formula  system  theory  d_min(Al–O) [Å]  length of the longest aluminum–oxygen bond [Å]  Al–N bond length to the adsorbate [Å]
bare, unpassivated (0001) surface of the α polymorph of Al₂O₃  surface Al atom (bonded to 3 O, and to N of the adsorbate; 0.4 Å above the adsorbate-free surface's top heavy atom) beside intact adsorbed NH, 0.73 nm⁻² coverage  r2SCAN+rVV10  1.70  1.82  1.86